Y-Hf-Zr compound YHf2Zr (space group Pmm2, No. 25), +3.6% uniaxial strain along [001] by PET-MAD-S 1.6 (machine-learned potential) (remark: without LO-TO splitting) -> ω_max(Γ) 165 cm⁻¹
BiAuH2F2 (space group R3m, No. 160) by PBE+D3 (remark: without LO-TO splitting) -> ω_max(Γ) 1035 cm⁻¹